Calculated properties

Compound & Symmetry & System & Method & Remark & Result \\
\hline
ZrNi$_{2}$Si$_{2}$ & I4/mmm, #139 & - & r2SCAN meta-GGA & not checked against measurements & EPC constant λ 0.299; λ$_{tr}$ along the a axis 0.326; c-axis transport electron–phonon coupling constant 0.334; logarithmic mean phonon energy, ω$_{log}$ 21.5 meV \\
P42/nmc tetragonal ZrO$_{2}$ containing 6.25% germanium on the metal sites & - & in-plane cell vectors of the polar phase's (111) plane scaled by +2% biaxial strain, own orientation of lowest energy, one special quasi-random Zr$_{30}$Ge$_{2}$O$_{64}$ cell & r2SCAN+rVV10 & not checked against measurements; the tetragonal cell is distorted, and is tetragonal only on average & orientationally averaged ε$_{∞}$ 4.98 \\
hydroxylated (101) face of α-cristobalite SiO$_{2}$ with 4.9 OH nm⁻² present as single silanols & - & band of the O-H stretch of hydrogen-bonded OH bonded to Si (the higher in wavenumber of 2 such; one mode per cell) at the reacting site after the step O-H* + HfCp(NMe2)3 → O-Hf(C5H5)(NMe2)2* + HNMe2, simulation cell of 1.6 nm² & r2SCAN+rVV10 & the product may have lower forms & avg. bond length (stretching bonds) 0.976 angstrom; Cartesian harmonic force constant k coupling the two atoms along their bond 43.5 eV/Å²; H-bond contact distance between H and O 2.04 angstrom \\
ZrO$_{2}$:(La,Nb) in the polar Pca2₁ phase, on 12.5% and 12.5% of cation sites respectively & - & unstressed, disorder represented by a single Zr$_{24}$La$_{4}$Nb$_{4}$O$_{64}$ quasirandom cell & r2SCAN+rVV10 & the polar phase is strongly distorted & mean La charge state from Bader partitioning, positive for electron loss 2.16 e; mean Zr charge state from Bader partitioning, positive for electron loss 2.69 e; mean Nb charge state from Bader partitioning, positive for electron loss 2.85 e; mean O charge state from Bader partitioning, positive for electron loss -1.32 e \\
gaseous CH3CN & - & - & PBE0-D3(BJ) & - & μ 4.05 D; HOMO energy (E$_{HOMO}$) -9.49 eV; calculated frontier orbital energy gap 9.10 eV; ZPE 119.2 kJ mol⁻¹; standard entropy S° at 298 K 242 J/(mol K) \\
the (30-34)[1-210] symmetric tilt grain boundary in hcp Os & - & - & r2SCAN meta-GGA & not checked against measurements & separation energy per unit area with respect to the crystal's relaxed free surfaces 5.50 J/m²; work of separation of the perfect crystal along the grain boundary planes 7.83 J/m² \\
conversion of H$_{2}$O and GeHF(GeH$_{3}$)$_{2}$ to GeH$_{4}$ and GeHF(OH)(GeH$_{3}$) in an aqueous medium & - & 1 mol dm⁻³ in pure water, undissociated forms, no explicit solvent & DLPNO-CCSD(T)/CBS//B3LYP-D4 plus ωB97M-V/SMD solvation & checked against only a few measurements & Gibbs free energy of reaction at 25 °C -11.3 kJ mol⁻¹ \\
La substituting for Zr at the 180° domain wall on (010) in ferroelectric orthorhombic (Pca2_1) ZrO$_{2}$ & - & Pbca-like wall, tetragonal mode reversed, polar layers in registry, charge state -1, defect at (0, 0, 0) in the nonpolar parent cell, one defect per 54 Å² of wall, wall motion with O passing through the cation plane & r2SCAN+rVV10 & not checked against measurements & pristine-wall migration barrier for the same area of wall 0.656 eV \\
monoclinic gallium sesquioxide & - & Pt$_{Ga}$, gallium site having 6 oxygen neighbours, mean distance 2.00 Å, excess of spin-up over spin-down worth 0 μB at charge +1 and 1 μB at charge 0 & HSE06 hybrid DFT & - & mass-weighted lattice relaxation ΔQ between the +1 and 0 charge states 2.27 amu^½ Å; maximum atomic displacement between charge states +1 and 0 0.28 angstrom \\
BuSH adsorbed on bare anatase TiO2(101) & - & molecular adsorption, coverage 0.86 nm⁻² & rev-vdW-DF2//r2SCAN+rVV10 & not checked against measurements & adsorption energy E$_{ads}$ (negative = exothermic) -1.01 eV \\
the aqueous cleavage of the Si-O bond of Si(OH)2F-OSiH3 (a cluster model of SiO2) by OH⁻ & - & 3 further explicit waters, etchant at 1 mol/L, associative path & ωB97M-V/SMD//B3LYP-D4 & this method missed its lab check & Δ‡G at 25 °C (greatest increase from the reactants or any preceding local minimum) 53.9 kJ mol⁻¹; log10 of the Eyring rate constant per bond (s⁻¹) at 25 °C and 1 M etchant 3.3; log10 of the bimolecular Eyring rate constant per bond (L mol⁻¹ s⁻¹, 25 °C, dilute limit) 8.1 \\
hydroxylated α-Al$_{2}$O$_{3}$(0001) surface with 15.3 bridging OH groups per nm² & - & band of the antisymmetric deformation of CH3 bonded to N (mixed with the antisymmetric deformation of CH3 bonded to Si; 4 modes per cell) at the reacting site after the step O-H* + SiMe2(NMe2)2 → O-SiMe2(NMe2)* + HNMe2, simulation cell of 1.4 nm² & rev-vdW-DF2 & not checked against measurements; the product may have lower forms & I$_{IR}$ per cell (E ⊥ surface) 12 km/mol \\
O_i (intralayer) in free-standing monolayer 2H-MoTe$_{2}$ & - & - & HSE06 hybrid DFT & such values missed their lab check & E(+/0) - E$_{VBM}$ -0.06 eV; E$_{CBM}$ - E(+/0) 1.63 eV; (+1/0) transition level referenced to vacuum -5.27 eV \\
amorphous Si$_{3}$N$_{4}$ surface with 4.3 NH$_{2}$ nm⁻² and 4.3 NH nm⁻² & - & reaction N-H* + SiMe3(NHSiMe3) → N-SiMe3* + SiMe3(NH2) (SiMe3(NHSiMe3) = hexamethyldisilazane), supercell area of 1.16 nm² & optB88-vdW//r2SCAN+rVV10 & not checked against measurements; its edge-sharing tetrahedra may be unusually reactive; one patch of a glass that a learned potential made; the slab has a lower form & ΔE, separated reactants → adsorbed products -1.21 eV; ΔE$_{r}$ for non-interacting reactants going to non-interacting products -0.26 eV; energy cost of desorbing the volatile by-product 0.94 eV \\
pseudomorphic Ru on Ag(100) & - & - & DFT (PBEsol) & the same calculation in r2SCAN+rVV10 missed its lab check on wetting & energy cost per film atom of growing monolayer 1 from strain-free bulk metal (negative when wetting is favoured) 2.32 eV; ΔE per atom for adding monolayer 2 from unstrained bulk metal -0.46 eV; ΔE per atom for adding monolayer 3 from unstrained bulk metal 0.83 eV; excess surface energy of the monolayer-covered substrate over the bare substrate, bulk-metal reference 4.52 J/m²; energy released per atom on forming the first monolayer from free gas-phase atoms (positive if exothermic) 5.45 eV; overlayer-to-subsurface energy difference per atom, E$_{sub}$ − E$_{surf}$, for the first ML capped by one substrate layer -0.70 eV \\
unsupported 6-cation-layer HfO$_{2}$ (110) slab cleaved from the tetragonal P42/nmc phase & - & (a, b, c) = (3.6, 3.6, 5.2) Å for indexing, 2:1 F-for-O exchange on both faces, 1 O replaced per face per 26 Å² cell & r2SCAN+rVV10 & not checked against measurements; it may have no barrier to the lower form; only metastable & distance between cation planes 1 and 2, counting from the side with the higher vacuum potential 2.581 angstrom; distance between cation planes 2 and 3, counting from the side with the higher vacuum potential 2.523 angstrom; distance between cation planes 3 and 4, counting from the side with the higher vacuum potential 2.533 angstrom; distance between cation planes 4 and 5, counting from the side with the higher vacuum potential 2.513 angstrom; distance between cation planes 5 and 6, counting from the side with the higher vacuum potential 2.588 angstrom \\